Calculated properties

a single Ti adatom at an A step (with a square microfacet) of Pd(111)
functional: GGA-PBEsol
remark: the adatom is metastable, as it's lower once it enters or rearranges the surface
nearest-neighbor Pd distance at the step foot: 2.35 Å
QTAIM charge at the foot of the step: 1.35 e
size of the Hirshfeld local spin moment at the step foot: 0.00 μB

isolated Pd adatom on 2 ML of pseudomorphic Pd on Mo(110)
functional: r²SCAN+rVV10
remark: the adatom is partly embedded, or the surface buckles under it; probably depends on the cell's size; the added element's arrangement is assumed
closest Pd separation at the energetically most favourable adsorption site: 2.58 Å
height above the topmost atom of the clean surface at the most stable adsorption site: 1.72 Å
Bader charge at the lowest-energy site: 0.01 e
adatom local spin magnetic moment, magnitude, by Hirshfeld analysis at the energetically most favorable site: 0.00 μB